Simulation summary

| formula | symmetry | case | theory | remark | result |
|---|---|---|---|---|---|
| amorphous indium zinc oxide with an atomic In:Zn ratio of 1:3 | - | O atom (bonded to 1 In and 3 Zn; 3.53 Å from the defect) at interstitial H (charge -1; as a hydroxyl; nearest metals In at 2.4 Å, In at 2.5 Å, Zn at 2.6 Å, Zn at 2.8 Å and In at 3.0 Å) | r²SCAN | such values missed their lab check; a learned potential made the glass; it may ionize in a larger cell; metals trap two of the electrons, and in HSE06 such forms are almost never as stable as charge +1 | electric quadrupole coupling constant C_Q of the O-17 nucleus -2.01 MHz; EFG tensor asymmetry 0.42 |
| pyridine-loss channel leading to Pt(CO)3⁻ in gas-phase DEA to Pt(CO)3·py | - | py: pyridine | ωB97M-V//ωB97X-D3(BJ) | not checked against measurements | 0 K thermochemical threshold energy -0.83 eV |
| HfSiO4/Si(001) stack | - | Hf atom (bonded to 5 O at 1.93 to 2.77 Å and 1 Si at 2.79 Å; 1.6 Å from the defect's centre; 1.7 Å into the amorphous HfSiO4 from the interface) at an O vacancy (charge 0; 0.4 Å into the amorphous HfSiO4 from the interface) in a stack | r2SCAN ΔSCF on HSE06 geometries | atoms' shifts narrowly missed their lab check; one small model of the interface; the frozen core made Hf's shifts 21% too large in test molecules | change in the same atom's Hf 4f binding energy on introducing the defect -0.61 eV |
| the reaction Rh(EtCp)(CO)2* → Rh(CO)2* + (EtCp)* on Rh(111) precovered with 7.6 CO per nm² | - | 1.57 nm² cell | harmonic transition-state theory on RPBE//rev-vdW-DF2 | any barrier to entering the layer is left out; only an estimate, as no saddle converged; may be too fast, as any rise to the separated fragments isn't counted | log10(reaction probability per collision from the gas) at 300 °C, site blocking by the layer ignored -20.5 |
| pristine surface of amorphous Al2O3 | - | C atom (in C2H3O2; bonded to 3 H and C) of reacted acetic acid (split into C2H3O2 (on Al) and H (on O)), coverage 0.90 per nm² | HSE06 ΔSCF on r2SCAN+rVV10 geometries | not checked against measurements; one small patch, and a learned potential made the glass; other products may be lower | C 1s CLS vs. the C site with 3 H and one C as bonded neighbors in gas-phase AcOH -0.52 eV |
| β-Si3N4 | - | Tc atom occupying a Si lattice site, net spin 2 μB at charge +1 and 1 μB at charge 0 | DD-r2SCAN | - | (+/0) donor level above the valence band 2.22 eV; (+/0) donor level below the conduction band 4.73 eV |
| 4H-SiC | P63mc | pair made of a Cl atom occupying a C lattice site and a P atom occupying a Si lattice site, 4H polytype, charge 0, on the C site with 4 Si at 1.88 to 1.90 Å and the Si site with 4 C at 1.89 to 1.90 Å, atom: Si with 3 C at 1.85 Å and 3 Si at 2.48 to 2.50 Å, 2.6 Å from the defect | r2SCAN ΔSCF | such values missed their lab check; the frozen core may make Si's shifts 10 to 20% too large | Si 2p core-level shift relative to the same site in the perfect crystal -1.13 eV; Si 2p core-level binding energy shift relative to the average over Si sites in the perfect crystal -1.15 eV; initial-state term of ΔEB(Si 2p) (defective minus perfect crystal, same site) -0.63 eV; final-state term of the Si 2p CLS (referenced to the equivalent site in the defect-free bulk) -0.50 eV |
| gaseous Ir(CO)3(NO) | - | name: tricarbonyl(nitrosyl)iridium | binary-encounter-Bethe (BEB) theory on G0W0 levels//ωB97X-D3(BJ) | not checked against measurements | total cross section for ionization by electron impact at 10 eV 0.328 Å²; total cross section for ionization by electron impact at 12 eV 1.20 Å²; total cross section for ionization by electron impact at 15 eV 2.61 Å²; total cross section for ionization by electron impact at 20 eV 5.62 Å²; total cross section for ionization by electron impact at 30 eV 11.1 Å²; total cross section for ionization by electron impact at 50 eV 16.2 Å² |
| clean m-HfO2(001) | - | B atom (in BH4; bonded to 4 H, and to Hf of the surface) of reacted B2H6 (split into BH2 (on Hf and O) and BH4 (on Hf)), coverage 0.95 per nm² | r2SCAN ΔSCF on r2SCAN+rVV10 geometries | not checked against measurements; the surface is metastable, as it has a lower form; other products may be lower | B 1s CLS vs. the B site with 4 H and one B as bonded neighbors in gas-phase B2H6 -2.56 eV; B 1s BE shift due to initial-state effects (ref. B bound to 4 H and B in B2H6 vapour) -0.53 eV; ΔBE_final-state(B 1s) vs. B bonded to 4 H and B in B2H6(g) -2.03 eV |
| am-Ga2O3 | - | Ga atom (bonded to 4 O; 3.08 Å from the defect) at interstitial H (charge -1; as H on metal; nearest metals Ga at 1.6 Å, Ga at 2.0 Å, Ga at 3.1 Å, Ga at 3.6 Å and Ga at 3.6 Å) | r²SCAN | not checked against measurements; a learned potential made the glass; usually not the lowest form at this charge; without the cell's charged background, about 0.2 eV higher per unit of positive charge; with the core hole its sign may differ | initial-state chemical shift of the Ga 1s binding energy from its mean in the defect-free film -0.08 eV; initial-state contribution to the Ga 1s binding energy shift, referenced to the same atom with no defect present 0.02 eV |
| reaction NH* → H* + N* on Al/Co-terminated CoAl(110) precovered with 6.6 Al(CH3) per nm² | - | 0.91 nm² cell | optB88-vdW//rev-vdW-DF2 | not checked against measurements; an adsorbed state may be short-lived | ΔE_rxn (species adsorbed separately) 0.44 eV |
| H2O* dissociation to OH* and H* on the Ru(10-15) surface at a Cp precoverage of 1.8 nm⁻² | - | 1.69 nm² cell | rev-vdW-DF2 | this method missed its lab check on clean surfaces' barriers | activation barrier relative to the adsorbed reactant 0.62 eV; Ea of the reverse step, with the products adsorbed apart as the reference 1.68 eV |
| zinc-blende GaP | F-43m | Sn on P's site, net spin 2 μB at charge +1 and 1 μB at charge 0 | DD-r2SCAN | the spin is unsure; from an extrapolated curve; such barriers missed their lab check, and real ones can be far lower | classical thermal barrier for hole capture from the 1D configuration-coordinate model, starting charge state 0 0.03 eV |
| wurtzite AlN | P63mc | Ti on Al's site, charge -1, spin 1, about C3v symmetry, nucleus: Al with 4 N at 1.89 to 1.93 Å, 4.73 Å from the atom with the most spin | DD-PBE0 on HSE06 geometries | the isotropic part lacks core polarization | ²⁷Al Fermi contact coupling A_iso -0.79 MHz; ²⁷Al anisotropic hyperfine constant b (A∥ = a + 2b) 0.06 MHz |
| single Re atom on free-standing monolayer 1H-WSe2 with a V_WSe3 vacancy complex (one W and three neighbouring Se, cut from the upper face) | - | - | r2SCAN+rVV10 | not checked against measurements; the atom falls into the opening, which then holds it; a hop in from further out wasn't calculated; leaving the opening costs more | penetration barrier from above, relative to the landing site 0.00 eV; activation energy for passing through the sheet from below, starting from the landing site 0.00 eV |
| gas-phase reaction In(SiCl3)Cl2 → InCl2 + SiCl3 | - | - | a collision-limit estimate on PBE0-D3(BJ) | not checked against measurements | upper-bound log10 k(p→∞) at 300 °C, with k in s⁻¹ -2.2; upper-bound log10 k(p→∞) at 400 °C, with k in s⁻¹ 1.0 |
| surface reaction SiH2Cl2* → SiH2Cl* + Cl* over Si-terminated NbSi2(10-12) with a preadsorbed Cl density of 9.1 per nm² | - | 1.53 nm² cell | rev-vdW-DF2 | this method missed its lab check on clean surfaces' barriers; the surface itself rearranges; the layer rearranges into a lower form than its reference; an adsorbed state may be short-lived; it may split as it lands; the layer has a lower arrangement that the search missed; counts from the reactant's rearranged layer; the top may be too high, as its layer is in a higher form than the reactant's; the search may have missed a lower arrangement of the layer; may include a further rebuilding of the surface; only an estimate, as no saddle converged | activation barrier relative to the adsorbed reactant 1.76 eV |
| amorphous gallium zinc oxide with an atomic Ga:Zn ratio of 5:1 | - | Ga atom (bonded to 5 O; 3.24 Å from the defect) at interstitial H (charge -1; as a hydroxyl; nearest metals Ga at 2.4 Å, Ga at 2.6 Å, Zn at 2.6 Å, Ga at 2.7 Å and Zn at 2.9 Å) | r²SCAN | such values missed their lab check; a learned potential made the glass; metals trap two of the electrons; includes a lasting rearrangement of the glass | ⁷¹Ga quadrupole coupling C_Q (eQV_zz/h) -15.9 MHz; EFG tensor asymmetry 0.45 |
| TiN/o-ZrO2/TiN stack in short circuit ((001)-oriented Pca2_1 film, Ti-terminated (111) electrodes) | - | 8 cation planes thick, rock-salt TiN strained to fit the film, abrupt single-domain model, polarization counted from cubic fluorite, with 1/2 N added for each outermost cation at its top interface, polarized toward the top interface | r2SCAN+rVV10 | not checked against measurements; includes any change in the interface's reconstruction | excess-N formation energy E_f relative to the stoichiometric interface (μN from N2 at 0 K, uncorrected) -4.14 eV per N added |
| α-cristobalite SiO2(101) with 4.9 single silanols per nm² | - | band of the Mo-O stretch of O bonded to Mo and Si (mixed with the Si-O stretch of O bonded to Mo and Si; bend of OH bonded to Si; one mode per cell) at the reacting site before the step O-MoCl4* + BEt3 → O-MoEtCl3* + BEt2Cl (earlier: MoCl5 binds at O-H and loses Cl as HCl), 1.6 nm² cell | rev-vdW-DF2 | such values missed their lab check in r2SCAN+rVV10 | harmonic frequency 930 cm^-1 |
| cubic BAs | F-43m | vanadium atom occupying a B lattice site, net spin 2 μB at charge 0 and 3 μB at charge -1, in a metastable form at charge -1 | HSE | - | generalized coordinate change ΔQ, charge states 0/-1 3.29 amu^½ Å; maximum displacement of any atom between the q = 0 and q = -1 geometries 0.26 Å |
| 2H-MoS2 | P63/mmc | pair made of a Cl atom occupying a S lattice site and a P atom occupying a S lattice site, 2H polytype, at the measured lattice, charge 0, atom: P with 3 Mo at 2.43 Å, part of the defect | PBEsol ΔSCF on r2SCAN geometries | such values missed their lab check, which had only other elements | P 2p core-level binding energy shift relative to substitutional P on the S site in charge state -1 0.45 eV |
| H-covered Ge(110) | - | reaction GeCl4(g) + H* → GeCl3* + HCl(g) (exchange with a surface group; the two bonds swap partners) at a surface Ge atom, 1.36 nm² cell | transition-state theory on HSE06-D3(BJ)//r2SCAN+rVV10 | not checked against measurements | log10 of the rate in s⁻¹ per unoccupied site for gas-phase reactant at 1 Torr crossing the barrier at 300 °C -13.2; log10 of the rate in s⁻¹ per unoccupied site for gas-phase reactant at 1 Torr crossing the barrier at 400 °C -10.7; log10 of the rate in s⁻¹ per unoccupied site for gas-phase reactant at 1 Torr crossing the barrier at 500 °C -8.9; log10 of the rate constant in s⁻¹ from the adsorbed state at 300 °C -5.6; log10 of the rate constant in s⁻¹ from the adsorbed state at 400 °C -2.7; log10 of the rate constant in s⁻¹ from the adsorbed state at 500 °C -0.5 |
| amorphous In-Ga-Zn oxide (In:Ga:Zn = 5:1:6) | - | O atom (bonded to 1 In, 1 Ga and 2 Zn; 3.53 Å from the defect) at an O vacancy (charge +2; the missing O was bonded to 2 In and 2 Zn; nearest metals Zn at 2.2 Å, In at 2.2 Å, Zn at 2.6 Å, In at 2.6 Å and Ga at 3.3 Å) | LAK on r2SCAN geometries | such values missed their lab check; a learned potential made the glass | electric quadrupole coupling constant C_Q of the O-17 nucleus -2.02 MHz |
| bare Ir(111) | - | Cl atom (in a molecule with no bond to the surface; bonded to Si; one of 6 alike) of intact adsorbed Si2Cl6, coverage 0.98 per nm² | r2SCAN ΔSCF on r2SCAN+rVV10 geometries | its lab check passed, but had no case like this; at best metastable, as a reacted form is lower | BE(Cl 2p3/2) relative to the Fermi edge with single-line experimental calibration 199.82 eV |
| H/InN(0001), with the reaction site excluded from the H coverage | - | reaction OH* + H* → O* + H2(g) (elimination from an adsorbed fragment; the group's H leaves with the other site's H) at two neighbouring top atoms (In-OH and In-H), H on three top atoms in four, 1.30 nm² cell | r2SCAN+rVV10 | the surface rearranged as it relaxed | Bader charge on the reacting In atom in the transition state 1.60 e; Bader charge on the reacting O atom in the transition state -1.21 e |
| reaction WH2Cp2(g) + 4/17 (CH3)3CNH2(g) → W(s) + 62/17 CH3CCH(g) + 2/17 N2(g) | - | - | CCSD(T) with measured sublimation enthalpies | - | change in enthalpy on reaction, ΔH, at 298 K 4.54 eV |
| CH3O* → HCHO* + H* on D0₂₃-ZrAl3(110), Al-terminated | - | - | optB88-vdW//rev-vdW-DF2 | the same calculation in rev-vdW-DF2 missed its lab check | activation barrier relative to the adsorbed reactant 2.03 eV |
| Os | P63/mmc | in shear on (0001) along [1-100], other stresses relaxed | r²SCAN | this method missed its lab check | theoretical strength in shear τth (first local maximum of the Cauchy stress) 24.9 GPa; ideal-strength-to-shear-modulus ratio 0.090 |
| gaseous VCpF | - | name: (cyclopentadienyl)fluorovanadium | B2GP-PLYP-D3(BJ)//ωB97X-D3(BJ) | not checked against measurements; a ground state's spin is unsure; the ion is at best metastable; a dipole-bound anion wouldn't show in this basis | EA_ad -0.13 eV |
| amorphous oxide with a metal composition of In:Ga:Zn = 3:1:1 | - | O atom (bonded to 4 In at 2.05 to 2.22 Å), defect-free, quenched sample 7 | LAK on r2SCAN geometries | such values missed their lab check; a learned potential made the glass | electric quadrupole coupling constant C_Q of the O-17 nucleus -2.25 MHz |
| short-circuited RuAl(110)/wurtzite ZnO(0001)/RuAl(110) capacitor | - | 8 cation planes thick, CsCl-type RuAl strained to fit the film, abrupt single-domain model | PBEsol on r2SCAN+rVV10 geometries | the same calculation in HSE06 missed its lab check; the electrode is strained by up to 6.2%; an electrode reconstructed; carriers spilled into the film in r2SCAN+rVV10, so barriers and fields reflect a pinned band edge, not the interface | electron Schottky barrier height with polarization pointing away from the interface -1.07 eV; EC − EF at the interface that the polarisation points towards -0.06 eV; EF − EV at the interface that the polarisation points away from 1.77 eV; hole barrier Φh at the interface with positive bound polarization charge 0.76 eV |